Simulation summary

Compound  Functional  Remark  Site-to-site standard deviation of the lowest single-hop migration barrier of F in charge state -1 [eV]
interstitial F in amorphous InGaZnO4 of low density (5.53 g/cm³)  HSE06 (relaxed in HSE06)  a learned potential made the glass; not checked against measurements; a lower hop is often missed; one hop doesn't show how mobile it is  0.46